Task: estimate the DFT-r2SCAN result for Sc6RuPd (space group I4/mmm).
Answer: ⟨ε$_{2}$^inter⟩ (800–2500 nm) 33